Within DFT (r2SCAN), Zn2Cu3Ba (Cmcm, no. 63) is found to have a Ba-5d N(EF) per eV per Ba atom of 0.82, a Cu-3d N(EF) per eV per Cu atom of 0.078 and a Zn-3d N(EF) per eV per Zn atom of 0.009.
Within DFT (r2SCAN), IrNa2K3O6 (C2/m, no. 12) is found to have an Ir-5d N(EF) per eV per Ir atom of 2.20 and an O-2p N(EF) per eV per O atom of 0.68.
In2Pd2Zr (Pmmn, no. 59) was studied in DFT (r2SCAN), where its Zr-4d N(EF) per eV per Zr atom equals 0.83, its Pd-4d N(EF) per eV per Pd atom equals 0.19, its In-5s N(EF) per eV per In atom equals 0.031 and its In-5p N(EF) per eV per In atom equals 0.31.
Within DFT (r2SCAN), Sr2IrPdIn4 (Amm2) is found to have a Sr-4d N(EF) per eV per Sr atom of 0.32, an Ir-5d N(EF) per eV per Ir atom of 0.56, a Pd-4d N(EF) per eV per Pd atom of 0.12, an In-5s N(EF) per eV per In atom of 0.055 and an In-5p N(EF) per eV per In atom of 0.40.
Within DFT (r2SCAN), Bi2RhZr4 (I4/mcm, no. 140) is found to have a Zr-4d N(EF) per eV per Zr atom of 0.63, a Rh-4d N(EF) per eV per Rh atom of 0.23, a Bi-6s N(EF) per eV per Bi atom of 0.003 and a Bi-6p N(EF) per eV per Bi atom of 0.055.
Within DFT (r2SCAN), Sn3PdIr2Sc3 (P-62m, no. 189) is found to have a Sc-3d N(EF) per eV per Sc atom of 0.24, an Ir-5d N(EF) per eV per Ir atom of 0.14, a Pd-4d N(EF) per eV per Pd atom of 0.046, a Sn-5s N(EF) per eV per Sn atom of 0.006 and a Sn-5p N(EF) per eV per Sn atom of 0.14.
Within DFT (r2SCAN), GdIr4B4 (P42/n) is found to have a Gd-5d N(EF) per eV per Gd atom of 0.24, a Gd-4f N(EF) per eV per Gd atom of 0.028, an Ir-5d N(EF) per eV per Ir atom of 0.32 and a B-2p N(EF) per eV per B atom of 0.083.
Within DFT (r2SCAN), SnRhRuFe (F-43m, no. 216) is found to have a Fe-3d N(EF) per eV per Fe atom of 0.87, a Ru-4d N(EF) per eV per Ru atom of 0.30, a Rh-4d N(EF) per eV per Rh atom of 0.55, a Sn-5s N(EF) per eV per Sn atom of 0.013 and a Sn-5p N(EF) per eV per Sn atom of 0.18.
Rh2ZrMg3 (Amm2, no. 38) was studied in DFT (r2SCAN), where its Zr-4d N(EF) per eV per Zr atom equals 0.71 and its Rh-4d N(EF) per eV per Rh atom equals 0.36.
VKS3 (P21/m, no. 11) was studied in r2SCAN+rVV10, where its V-3d N(EF) per eV per V atom equals 0.12 and its S-3p N(EF) per eV per S atom equals 0.057.
Ta3C (R-3m, no. 166) was studied in DFT (r2SCAN), where its Ta-5d N(EF) per eV per Ta atom equals 0.47 and its C-2p N(EF) per eV per C atom equals 0.072.
Within DFT (r2SCAN), InAgLa4 (P4/mmm, no. 123) is found to have a La-5d N(EF) per eV per La atom of 0.77, a La-4f N(EF) per eV per La atom of 0.089, an Ag-4d N(EF) per eV per Ag atom of 0.063, an In-5s N(EF) per eV per In atom of 0.023 and an In-5p N(EF) per eV per In atom of 0.40.
Within DFT (r2SCAN), TlMg2 (P-62m, no. 189) is found to have a Tl-6s N(EF) per eV per Tl atom of 0.064 and a Tl-6p N(EF) per eV per Tl atom of 0.56.
Within DFT (r2SCAN), Al4Au3La2Si (P-4m2, no. 115) is found to have a La-5d N(EF) per eV per La atom of 0.60, a La-4f N(EF) per eV per La atom of 0.081, an Au-5d N(EF) per eV per Au atom of 0.071, an Al-3p N(EF) per eV per Al atom of 0.28 and a Si-3p N(EF) per eV per Si atom of 0.19.
Sc3CaS4 (Cmmm, no. 65) was studied in DFT (r2SCAN), where its Ca-3d N(EF) per eV per Ca atom equals 0.25, its Sc-3d N(EF) per eV per Sc atom equals 1.03 and its S-3p N(EF) per eV per S atom equals 0.058.
AuAgLa (Immm, no. 71) was studied in DFT (r2SCAN), where its La-5d N(EF) per eV per La atom equals 1.29, its La-4f N(EF) per eV per La atom equals 0.16, its Ag-4d N(EF) per eV per Ag atom equals 0.037 and its Au-5d N(EF) per eV per Au atom equals 0.060.
ZnMgCa (Cmcm, no. 63) was studied in DFT (r2SCAN), where its Ca-3d N(EF) per eV per Ca atom equals 0.79 and its Zn-3d N(EF) per eV per Zn atom equals 0.006.
Within DFT (r2SCAN), NiFe2V (P4/mmm, no. 123) is found to have a V-3d N(EF) per eV per V atom of 0.53, a Fe-3d N(EF) per eV per Fe atom of 0.50 and a Ni-3d N(EF) per eV per Ni atom of 0.36.
Sn2Mn6ScGe4 (P6/mmm, no. 191) was studied in DFT (r2SCAN), where its Sc-3d N(EF) per eV per Sc atom equals 0.42, its Mn-3d N(EF) per eV per Mn atom equals 0.46, its Sn-5s N(EF) per eV per Sn atom equals 0.012, its Sn-5p N(EF) per eV per Sn atom equals 0.094, its Ge-4s N(EF) per eV per Ge atom equals 0.010 and its Ge-4p N(EF) per eV per Ge atom equals 0.15.
NbHfBa2N4 (P4mm, no. 99) was studied in DFT (r2SCAN), where its Ba-5d N(EF) per eV per Ba atom equals 1.09, its Hf-5d N(EF) per eV per Hf atom equals 0.29, its Nb-4d N(EF) per eV per Nb atom equals 0.90 and its N-2p N(EF) per eV per N atom equals 0.082.
Within DFT (r2SCAN), TiCr2Ag3Se6 (C2/m, no. 12) is found to have an Ag-4d N(EF) per eV per Ag atom of 0.001, a Cr-3d N(EF) per eV per Cr atom of 0.012, a Ti-3d N(EF) per eV per Ti atom of 0.42 and a Se-4p N(EF) per eV per Se atom of 0.009.
Within DFT (r2SCAN), ScCu2Si (Cmcm) is found to have a Sc-3d N(EF) per eV per Sc atom of 0.63, a Cu-3d N(EF) per eV per Cu atom of 0.13 and a Si-3p N(EF) per eV per Si atom of 0.42.
Within DFT (r2SCAN), AuRuNb6 (Pm-3, no. 200) is found to have a Nb-4d N(EF) per eV per Nb atom of 0.67, a Ru-4d N(EF) per eV per Ru atom of 0.27 and an Au-5d N(EF) per eV per Au atom of 0.27.
AgCoLa4 (C2/c, no. 15) was studied in DFT (r2SCAN), where its La-5d N(EF) per eV per La atom equals 0.93, its La-4f N(EF) per eV per La atom equals 0.091, its Co-3d N(EF) per eV per Co atom equals 0.48 and its Ag-4d N(EF) per eV per Ag atom equals 0.048.